Compound & System & Functional & Remark & Result \\
\hline
the reaction CH3C(N)NH2* → CH3C(N)NH* + H* on Co(0001) & - & harmonic transition-state theory on rev-vdW-DF2 & this method missed its lab check on barriers & log10 of the forward rate constant in s⁻¹ (200 °C) 3.6; log10 of the forward rate constant in s⁻¹ (300 °C) 5.2; log10 of the forward rate constant in s⁻¹ (400 °C) 6.2; log10 of the backward rate constant in s⁻¹ (300 °C, per site at unit coverages) 4.3 \\
dissociation of adsorbed cyclo[CH(O)CHCHCHCH] into adsorbed Cp and O on Rh(211) & - & harmonic transition-state theory on r²SCAN+rVV10//rev-vdW-DF2 & the same calculation in rev-vdW-DF2 missed its lab check on barriers; the slab's lower magnetic state isn't used & log10 of the forward rate constant in s⁻¹ (200 °C) 7.6; log10 of the forward rate constant in s⁻¹ (300 °C) 8.6; log10 of the forward rate constant in s⁻¹ (400 °C) 9.2; log10 of the backward rate constant in s⁻¹ (300 °C, per site at unit coverages) -0.5 \\
the reaction SiCl4* → SiCl3* + Cl* on Si-terminated NbSi2(10-12) & - & harmonic transition-state theory on optB88-vdW//rev-vdW-DF2 & the same calculation in rev-vdW-DF2 missed its lab check on barriers & log10 of the forward rate constant in s⁻¹ (200 °C) 7.1; log10 of the forward rate constant in s⁻¹ (300 °C) 8.0; log10 of the forward rate constant in s⁻¹ (400 °C) 8.6; log10 of the backward rate constant in s⁻¹ (300 °C, per site at unit coverages) -1.1; log10 of the reaction probability per collision from the gas (300 °C) -3.6 \\
the reaction CH3CH* → CH3* + CH* on Ni/Si-terminated NiSi(111) & - & harmonic transition-state theory on RPBE//rev-vdW-DF2 & - & log10 of the forward rate constant in s⁻¹ (200 °C) -8.4; log10 of the forward rate constant in s⁻¹ (300 °C) -4.7; log10 of the forward rate constant in s⁻¹ (400 °C) -2.1; log10 of the backward rate constant in s⁻¹ (300 °C, per site at unit coverages) -9.8 \\
Sc(C2H4)I2* dissociation into ScI2* and C2H4* on the Al/Sc-terminated Al3Sc(111) surface & - & harmonic transition-state theory on optB88-vdW//rev-vdW-DF2 & the same calculation in rev-vdW-DF2 missed its lab check on barriers & log10 of the forward rate constant in s⁻¹ (200 °C) 8.8; log10 of the forward rate constant in s⁻¹ (300 °C) 9.8; log10 of the forward rate constant in s⁻¹ (400 °C) 10.5; log10 of the backward rate constant in s⁻¹ (300 °C, per site at unit coverages) 10.9 \\
loss of one N atom from adsorbed NCCN to the Ru(10-15) surface, leaving CCN* and N* & - & harmonic transition-state theory on r²SCAN+rVV10//rev-vdW-DF2 & the same calculation in rev-vdW-DF2 missed its lab check on barriers & log10 of the forward rate constant in s⁻¹ (200 °C) 3.1; log10 of the forward rate constant in s⁻¹ (300 °C) 5.0; log10 of the forward rate constant in s⁻¹ (400 °C) 6.3; log10 of the backward rate constant in s⁻¹ (300 °C, per site at unit coverages) -7.5 \\
N–O bond scission of NO* to N* + O* over Ni(111) & - & harmonic transition-state theory on rev-vdW-DF2 & this method missed its lab check on barriers & log10 of the forward rate constant in s⁻¹ (200 °C) -0.9; log10 of the forward rate constant in s⁻¹ (300 °C) 1.5; log10 of the forward rate constant in s⁻¹ (400 °C) 3.2; log10 of the backward rate constant in s⁻¹ (300 °C, per site at unit coverages) -6.9 \\
loss of one H atom from adsorbed MoHCl4 to the Mo(110) surface, leaving MoCl4* and H* & - & harmonic transition-state theory on optB88-vdW//rev-vdW-DF2 & the same calculation in rev-vdW-DF2 missed its lab check on barriers; the saddle is mainly another motion than the bond's breaking & log10 of the forward rate constant in s⁻¹ (200 °C) 8.8; log10 of the forward rate constant in s⁻¹ (300 °C) 9.4; log10 of the forward rate constant in s⁻¹ (400 °C) 9.9; log10 of the backward rate constant in s⁻¹ (300 °C, per site at unit coverages) -0.4 \\
the reaction Ti(NH)F2* + H* → Ti(NH)F* + HF* on N/Ti-terminated TiN(100) & - & harmonic transition-state theory on optB88-vdW//rev-vdW-DF2 & the same calculation in rev-vdW-DF2 missed its lab check on barriers; freeing the products takes more than this barrier; a reactant or product has no intact minimum & log10 of the forward rate constant in s⁻¹ (200 °C, per site at unit coverages) -9.2; log10 of the forward rate constant in s⁻¹ (300 °C, per site at unit coverages) -5.4; log10 of the forward rate constant in s⁻¹ (400 °C, per site at unit coverages) -2.7 \\
the reaction CH2C* → CH2* + C* on Al-terminated RuAl(100) & - & harmonic transition-state theory on rev-vdW-DF2 & this method missed its lab check on barriers & log10 of the forward rate constant in s⁻¹ (200 °C) -4.2; log10 of the forward rate constant in s⁻¹ (300 °C) -1.2; log10 of the forward rate constant in s⁻¹ (400 °C) 0.9; log10 of the backward rate constant in s⁻¹ (300 °C, per site at unit coverages) 3.0 \\
reaction CH* → C* + H* on Si-terminated tetragonal MoSi2(112) & - & harmonic transition-state theory on r²SCAN+rVV10//rev-vdW-DF2 & the same calculation in rev-vdW-DF2 missed its lab check on barriers; the surface itself rearranges & log10 of the forward rate constant in s⁻¹ (200 °C) -6.5; log10 of the forward rate constant in s⁻¹ (300 °C) -3.0; log10 of the forward rate constant in s⁻¹ (400 °C) -0.6; log10 of the backward rate constant in s⁻¹ (300 °C, per site at unit coverages) 5.1 \\
elementary step PtCl2(CO)* → PtCl2* + CO* on Si-terminated PtSi(011) (b < a < c setting) & - & harmonic transition-state theory on RPBE//rev-vdW-DF2 & - & log10 of the forward rate constant in s⁻¹ (200 °C) 0.1; log10 of the forward rate constant in s⁻¹ (300 °C) 2.6; log10 of the forward rate constant in s⁻¹ (400 °C) 4.4; log10 of the backward rate constant in s⁻¹ (300 °C, per site at unit coverages) 5.4 \\
the reaction Co(Cp)* → Co* + (Cp)* on Co/Si-terminated CoSi(100) & - & harmonic transition-state theory on r²SCAN+rVV10//rev-vdW-DF2 & the same calculation in rev-vdW-DF2 missed its lab check on barriers; the energy of spin polarization is rev-vdW-DF2's; may be too high, as its change with spin is borrowed; a much lower path may exist; DFT didn't follow the whole path; the slab's lower magnetic state isn't used & log10 of the forward rate constant in s⁻¹ (200 °C) -13.5; log10 of the forward rate constant in s⁻¹ (300 °C) -8.8; log10 of the forward rate constant in s⁻¹ (400 °C) -5.5; log10 of the backward rate constant in s⁻¹ (300 °C, per site at unit coverages) 7.8 \\
reaction MoCp2* + H* → Mo(Cp)* + CpH* on Si-terminated Mo3Si(110) & - & harmonic transition-state theory on r²SCAN+rVV10//rev-vdW-DF2 & the same calculation in rev-vdW-DF2 missed its lab check on barriers; the saddle is only one stage's, and another may be higher; DFT didn't follow the whole path & log10 of the forward rate constant in s⁻¹ (200 °C, per site at unit coverages) 5.2; log10 of the forward rate constant in s⁻¹ (300 °C, per site at unit coverages) 6.7; log10 of the forward rate constant in s⁻¹ (400 °C, per site at unit coverages) 7.8; log10 of the backward rate constant in s⁻¹ (300 °C, per site at unit coverages) -5.2 \\
surface reaction Ta(NH)Br(ads) + H(ads) → Ta(NH)(ads) + HBr(ads) on N-terminated ε-TaN(10-11) & - & harmonic transition-state theory on rev-vdW-DF2 & this method missed its lab check on barriers; only an estimate, as no saddle converged & log10 of the forward rate constant in s⁻¹ (200 °C, per site at unit coverages) -16.8; log10 of the forward rate constant in s⁻¹ (300 °C, per site at unit coverages) -11.4; log10 of the forward rate constant in s⁻¹ (400 °C, per site at unit coverages) -7.5 \\
the reaction Ti(C2H5)F3* → TiF3* + C2H5* on Al-terminated Al3Ti(110) & - & harmonic transition-state theory on RPBE//rev-vdW-DF2 & - & log10 of the forward rate constant in s⁻¹ (200 °C) 5.1; log10 of the forward rate constant in s⁻¹ (300 °C) 6.7; log10 of the forward rate constant in s⁻¹ (400 °C) 7.8; log10 of the backward rate constant in s⁻¹ (300 °C, per site at unit coverages) 8.7 \\
Si3H8* → SiH3SiH2SiH2* + H* on the Si-terminated NiSi2(111) surface & - & harmonic transition-state theory on RPBE//rev-vdW-DF2 & the reactant is unbound in this method, so this means little & log10 of the forward rate constant in s⁻¹ (200 °C) 3.5; log10 of the forward rate constant in s⁻¹ (300 °C) 5.0; log10 of the forward rate constant in s⁻¹ (400 °C) 6.1 \\
reaction Ti(CH3NCH2)(N(CH3)2)3* → Ti(N(CH3)2)3* + CH3NCH2* on Si-terminated C49-TiSi2(021) (axes a < c < b) & - & harmonic transition-state theory on optB88-vdW//rev-vdW-DF2 & the same calculation in rev-vdW-DF2 missed its lab check on barriers; the saddle has no imaginary mode on a rigid slab; the barrier may be too low, as DFT didn't follow the whole path & log10 of the forward rate constant in s⁻¹ (200 °C) -0.5; log10 of the forward rate constant in s⁻¹ (300 °C) 1.8; log10 of the forward rate constant in s⁻¹ (400 °C) 3.4; log10 of the backward rate constant in s⁻¹ (300 °C, per site at unit coverages) 0.3 \\
loss of one O atom from adsorbed HCOOH to the Cu(111) surface, leaving CHOH* and O* & - & harmonic transition-state theory on RPBE//rev-vdW-DF2 & the reactant is unbound in this method, so this means little & log10 of the forward rate constant in s⁻¹ (200 °C) -11.7; log10 of the forward rate constant in s⁻¹ (300 °C) -7.6; log10 of the forward rate constant in s⁻¹ (400 °C) -4.7 \\
Mo(NH)F4* → Mo(NH)F3* + F* on the Mo/N-terminated β-Mo2N(001) surface & - & harmonic transition-state theory on r²SCAN+rVV10//rev-vdW-DF2 & the same calculation in rev-vdW-DF2 missed its lab check on barriers & log10 of the forward rate constant in s⁻¹ (200 °C) 6.0; log10 of the forward rate constant in s⁻¹ (300 °C) 7.3; log10 of the forward rate constant in s⁻¹ (400 °C) 8.2; log10 of the backward rate constant in s⁻¹ (300 °C, per site at unit coverages) 3.3 \\
cleavage of surface-bound SiCl2N(C(CH3)(NCH3))(CH3) into SiClN(C(CH3)(NCH3))(CH3) and Cl adsorbates on MnP-type RhSi(011) with silicon termination (lattice constants b < a < c) & - & harmonic transition-state theory on optB88-vdW//rev-vdW-DF2 & the same calculation in rev-vdW-DF2 missed its lab check on barriers & log10 of the forward rate constant in s⁻¹ (200 °C) 11.9; log10 of the forward rate constant in s⁻¹ (300 °C) 12.0; log10 of the forward rate constant in s⁻¹ (400 °C) 12.1; log10 of the backward rate constant in s⁻¹ (300 °C, per site at unit coverages) 6.8 \\
splitting of adsorbed SiClN(C(CH3)(NCH3))(CH3) into surface-bound SiCl and N,N'-dimethylacetamidinate fragments on the CsCl-type RuSi(110) face terminated by both ruthenium and silicon & Me-amd: N,N'-dimethylacetamidinate & harmonic transition-state theory on rev-vdW-DF2 & this method missed its lab check on barriers & log10 of the forward rate constant in s⁻¹ (200 °C) 7.8; log10 of the forward rate constant in s⁻¹ (300 °C) 8.6; log10 of the forward rate constant in s⁻¹ (400 °C) 9.2; log10 of the backward rate constant in s⁻¹ (300 °C, per site at unit coverages) 10.5 \\
the reaction CH3CH2C(O)CHCCHCH* + O* → CH3CH2C(O)CHCCHC* + OH* on Ir(211) & - & harmonic transition-state theory on rev-vdW-DF2 & this method missed its lab check on barriers & log10 of the forward rate constant in s⁻¹ (200 °C, per site at unit coverages) -3.5; log10 of the forward rate constant in s⁻¹ (300 °C, per site at unit coverages) -0.6; log10 of the forward rate constant in s⁻¹ (400 °C, per site at unit coverages) 1.4; log10 of the backward rate constant in s⁻¹ (300 °C, per site at unit coverages) -0.5 \\
surface reaction cyclo[CH(SiCl)CHCHCHCH](ads) → Cp(ads) + SiCl(ads) on Si-terminated IrSi(011) in the b < a < c setting & - & harmonic transition-state theory on rev-vdW-DF2 & this method missed its lab check on barriers & log10 of the forward rate constant in s⁻¹ (200 °C) 5.2; log10 of the forward rate constant in s⁻¹ (300 °C) 6.7; log10 of the forward rate constant in s⁻¹ (400 °C) 7.7; log10 of the backward rate constant in s⁻¹ (300 °C, per site at unit coverages) 8.8 \\